First-principles data

| formula | symmetry | case | method | remark | equilibrium E<sub>a</sub> for diffusion via vacancies, from the ground-state site [eV] |
|---|---|---|---|---|---|
| Hf | P6<sub>3</sub>/mmc | Pt in solid solution | PBEsol on r2SCAN geometries | the same calculation in r2SCAN missed its lab check on differences between solutes | 3.13 |